First-principles data

DFT (LDA) gives Ti2CSi (P63/mmc) (remark: doubtful) a DOS near EF (about ±0.2 eV) of 0.379 states/eV per atom.
vdW-DF2 gives PdSe (P6_3/mmc) a DOS near EF (about ±0.2 eV) of 0.605 states/eV per atom and a total energy with respect to the R-3m structure of -51.81 meV atom⁻¹.
DFT (LDA) gives ZnP2 (R3m) (biaxially strained by +1% in the (11-20) plane) a DOS near EF (about ±0.2 eV) of 0.326 states/eV per atom, an average Fermi velocity of 9.413 10⁵ m/s, a strain-induced change in total energy of 1.781 meV atom⁻¹ and a mean in-plane stress σ∥ (positive = tensile) of 1.905 GPa.
TM gives PrTlS2 (R-3m) (using the KPrS2 cell parameters) (remark: doubtful: the cells may be in different spin or electronic states, so their differences needn't come from the stated change) a DOS near EF (about ±0.2 eV) of 2.128 states/eV per atom and an average Fermi velocity of 0.446 10⁵ m/s.
TM gives NbMo2Te6 (C2/m) a DOS near EF (about ±0.2 eV) of 0.267 states/eV per atom.
SCAN+rVV10 predicts that In5N2PAs2 (Imm2) has a DOS near EF (about ±0.2 eV) of 0.027 states/eV per atom.
optPBE-vdW predicts that Ga2Ru3B2 (Cmmm) (+3.6% strain along [001], no Poisson relaxation) has a DOS near EF (about ±0.2 eV) of 0.555 states/eV per atom.
LDA (VWN) predicts that rock-salt GaP has a DOS near EF (about ±0.2 eV) of 0.545 states/eV per atom and an average Fermi velocity of 8.368 10⁵ m/s.
rVV10 gives MnFe4Co2Pt (I4/mmm) a DOS near EF (about ±0.2 eV) of 0.816 states/eV per atom, a spin polarisation near the Fermi level of -38.86 %, a highest spin magnetic moment among all atomic sites of 2.791 Bohr magnetons and an element-resolved orbital moment for the most magnetic element of 0.065 Bohr magnetons.
DFT (r2SCAN) gives MgInSb (R3m) (biaxially strained by -3.6% in the (0001) plane, cell otherwise fixed) a DOS near EF (about ±0.2 eV) of 0.293 states/eV per atom, a strain-induced change in total energy of 22.27 meV atom⁻¹ and a mean in-plane stress σ∥ (positive = tensile) of -3.939 GPa.
hybrid DFT (HSE06) gives B19 TiPd (Pmma) (+1% uniaxial strain along [001]) a DOS near EF (about ±0.2 eV) of 0.763 states/eV per atom, an average Fermi velocity of 3.916 10⁵ m/s, a strain-induced change in total energy of 0.843 meV atom⁻¹ and a stress along the uniaxial loading direction (positive for tension) of 1.852 GPa.
DFT (PBEsol) predicts that Sn2YN3 (I4/mmm) has a DOS near EF (about ±0.2 eV) of 0.292 states/eV per atom.
r2SCAN+D3(BJ) predicts that Tl3Pd2Y (P6/mmm) has a DOS near EF (about ±0.2 eV) of 0.426 states/eV per atom.
DFT (r2SCAN) gives HfTiMo2Si4 (Pmm2) (at 6 GPa) a DOS near EF (about ±0.2 eV) of 0.402 states/eV per atom.
hybrid DFT (HSE06) gives NbS (P-6m2) (biaxially strained by +0.75% in the (0001) plane) a DOS near EF (about ±0.2 eV) of 0.521 states/eV per atom, an average Fermi velocity of 6.685 10⁵ m/s, a strain-induced change in total energy of 1.944 meV atom⁻¹ and a mean in-plane stress σ∥ (positive = tensile) of 2.599 GPa.
DFT (r2SCAN) predicts that Ni2Y2CGe2 (C2/m) (under 12 GPa pressure) has a DOS near EF (about ±0.2 eV) of 0.623 states/eV per atom.
DFT (PBEsol) predicts that V2CSb (P6_3/mmc) (biaxially strained by +4.5% in the (0001) plane, cell otherwise fixed) has a DOS near EF (about ±0.2 eV) of 1.006 states/eV per atom, a strain-induced change in total energy of 60.33 meV atom⁻¹ and a mean in-plane stress σ∥ (positive = tensile) of 15.17 GPa.
DFT (PBEsol) gives Al4Cu2Co (Cmmm) a DOS near EF (about ±0.2 eV) of 0.289 states/eV per atom.
v2-sregTM predicts that Al3CoCu2 (P4/mmm) has a DOS near EF (about ±0.2 eV) of 0.189 states/eV per atom, a spin polarisation near the Fermi level of 18.74 % and a highest spin magnetic moment among all atomic sites of 0.775 Bohr magnetons.
r2SCAN+D3(BJ) gives VTiHfTe6 (P3m1) (biaxially strained by +1.6% in the (0001) plane, cell otherwise fixed) (remark: doubtful: the cells may be in different spin or electronic states, so their differences needn't come from the stated change) a DOS near EF (about ±0.2 eV) of 0.492 states/eV per atom, a spin polarisation near the Fermi level of 43.64 % and a highest spin magnetic moment among all atomic sites of 1.728 Bohr magnetons.
DFT (LDA) gives YLaP2 (R-3m) a DOS near EF (about ±0.2 eV) of 0.116 states/eV per atom.
DFT (LDA) predicts that Mn3Si (Pm-3n) (under 6 GPa pressure) has a DOS near EF (about ±0.2 eV) of 1.488 states/eV per atom, a spin polarisation near the Fermi level of 23.36 % and a highest spin magnetic moment among all atomic sites of 0.368 Bohr magnetons. Experimentally, Mn3Si (D0_3, Fm-3m) at ambient pressure has an ordered moment of 0.19 μB (for Mn, 4.2 K, B/D sites).
vdW-DF-C09 predicts that Pt2IrSi4 (C2/m) (using the IrPt2Ge4 cell parameters) has a DOS near EF (about ±0.2 eV) of 0.267 states/eV per atom.
DFT (PBEsol) gives AgCuPd2La2Ca2 (Cm) a DOS near EF (about ±0.2 eV) of 0.688 states/eV per atom.
WC gives Cu2LiMg3 (P4/mmm) (using the Mg3LiAg2 cell parameters) a DOS near EF (about ±0.2 eV) of 0.359 states/eV per atom.
AM05 gives GaNi3 (I4/mmm) (remark: doubtful: the average over energy may be far from the value at the Fermi level itself, and can even change the other way) a DOS near EF (about ±0.2 eV) of 1.278 states/eV per atom.
MS0 predicts that Y6Te2S (C2/m) (using the In6Te2S cell parameters) has a DOS near EF (about ±0.2 eV) of 0.829 states/eV per atom.
DFT (r2SCAN) predicts that PdNi2AgIn2 (Cmmm) has a DOS near EF (about ±0.2 eV) of 0.550 states/eV per atom.
DFT (LDA) gives Ni5Si (P-62m) a DOS near EF (about ±0.2 eV) of 1.240 states/eV per atom.
SCAN gives Bi2PS (R-3m) (using the Bi2AsS cell parameters) (remark: doubtful) a DOS near EF (about ±0.2 eV) of 0.521 states/eV per atom.
SCAN predicts that NiRu7 (P-6m2) (-1.5% biaxial strain in the (10-10) plane) has a DOS near EF (about ±0.2 eV) of 1.036 states/eV per atom.
mBEEF predicts that Cu2Pt (P-3m1) has a DOS near EF (about ±0.2 eV) of 0.331 states/eV per atom and an average Fermi velocity of 8.712 10⁵ m/s.